{"formula": "otherwise Cl-covered Ge(001)-2×1", "case": "reaction SiHCl3(g) → SiHCl2* + Cl* (dissociative adsorption) at the two atoms of one dimer (bare Ge and bare Ge), 2.56 nm² cell", "xc": "r²SCAN+rVV10", "Si-Ge distance at the transition state (a bond that the reaction forms) [Å]": 2.76, "Cl-Ge distance at the transition state (a bond that the reaction forms) [Å]": 2.34, "Si-Cl distance at the transition state (a bond that the reaction breaks) [Å]": 2.35, "lower bound on the transition state's imaginary frequency [cm-1]": 76}
{"formula": "clean Si(001)-2×1, with its top three layers of Ge", "case": "reaction SiHCl3(g) → SiHCl2* + Cl* (dissociative adsorption; the two halves go to the two atoms of one dimer) at whichever two nearby dimer atoms give the lowest path (bare Ge and bare Ge), 2.36 nm² cell", "xc": "r²SCAN+rVV10", "Si-Ge distance at the transition state (a bond that the reaction forms) [Å]": 2.64, "Cl-Ge distance at the transition state (a bond that the reaction forms) [Å]": 2.48, "Si-Cl distance at the transition state (a bond that the reaction breaks) [Å]": 2.24, "lower bound on the transition state's imaginary frequency [cm-1]": 31}